When monoclinic Ti2NbC (space group C2/m) is calculated with rev-vdW-DF2, the V/N is 14.1 Å³ per atom.